Simulation summary

reaction Ti(CH3CH(CH3)OH)(CH3CH(CH3)O)2N* → Ti(CH3CH(CH3)O)2N* + CH3CH(CH3)OH* on N/Ti-terminated TiN(100) by rev-vdW-DF2 (remark: this method missed its lab check) -> transition-state energy relative to the adsorbed reactant 0.40 eV
reaction star-C4* → CCC* + C* on Si-terminated C54-TiSi2(111), star-C4: three bare carbon atoms around a fourth by RPBE//rev-vdW-DF2 (remark: the surface itself rearranges) -> transition-state energy relative to the adsorbed reactant 1.04 eV
SiHCH₃(ads) → SiCH₃(ads) + H(ads) on TiSi(210) (Si termination, b < c < a setting) by rev-vdW-DF2 (remark: this method missed its lab check) -> transition-state energy relative to the adsorbed reactant 0.61 eV
reaction RuCp(CO)2* → RuCp(CO)* + CO* on Ru(10-11) by RPBE//rev-vdW-DF2 -> transition-state energy relative to the adsorbed reactant 0.12 eV
dissociation of adsorbed CH$_3$NCH$_2$ into adsorbed CH$_2$NCH$_2$ and an adsorbed H atom on Ni-terminated δ-Ni$_2$Si(100) (axes b < a < c) by r2SCAN+rVV10//rev-vdW-DF2 (remark: the same calculation in rev-vdW-DF2 missed its lab check) -> transition-state energy relative to the adsorbed reactant 0.66 eV, apparent activation energy relative to the gas-phase reactant -1.01 eV
CH$_2$C(O)CHC(CH$_2$)O* → CH$_2$C(O)CHC(CH)O* + H* on Rh(211) by optB88-vdW//rev-vdW-DF2 (remark: the same calculation in rev-vdW-DF2 missed its lab check) -> transition-state energy relative to the adsorbed reactant 0.69 eV
reaction W(CH3NCH2)(N(CH3)2)* → W(N(CH3)2)* + CH3NCH2* on W(110) by optB88-vdW//rev-vdW-DF2 (remark: the same calculation in rev-vdW-DF2 missed its lab check) -> transition-state energy relative to the adsorbed reactant 1.13 eV
SiI$_2$CH$_3$* → SiICH$_3$* + I* on Mo(110) by rev-vdW-DF2 (remark: this method missed its lab check; the saddle is mainly another motion than the bond's breaking; a reactant or product has no intact minimum; further bonds break past the saddle) -> transition-state energy relative to the adsorbed reactant 0.06 eV
dissociation of SiClN(C(CH$_3$)(NCH$_3$))(CH$_3$)* into Me-amd* and SiCl* on Si-terminated NiSi$_2$(111), Me-amd: N,N'-dimethylacetamidinate by optB88-vdW//rev-vdW-DF2 (remark: the same calculation in rev-vdW-DF2 missed its lab check) -> transition-state energy relative to the adsorbed reactant 0.84 eV
the reaction CHCHCHCCHCHO* → CHCHCHCCHCO* + H* on Ir(111) by rev-vdW-DF2 (remark: this method missed its lab check) -> transition-state energy relative to the adsorbed reactant 0.23 eV
surface reaction CH$_3$CHC_ads → CH$_2$CHC_ads + H_ads on NiSi(111), Ni/Si termination by RPBE//rev-vdW-DF2 -> transition-state energy relative to the adsorbed reactant 1.28 eV
SiCl$_2$N(CH$_3$)$_2$(a) → SiClN(CH$_3$)$_2$(a) + Cl(a) on the Si-terminated (111) face of CoSi$_2$ by r2SCAN+rVV10//rev-vdW-DF2 (remark: the same calculation in rev-vdW-DF2 missed its lab check) -> transition-state energy relative to the adsorbed reactant 0.57 eV